Calculated properties

We ran r²SCAN on Zn2Sn2SbP3 [P2221] (remark: without LO-TO splitting) and found that its top optical phonon is 328 cm⁻¹.
When Mg$_3$O$_4$Zn [Cm] is calculated with r²SCAN (remark: without LO-TO splitting), the top optical phonon is 555 cm⁻¹.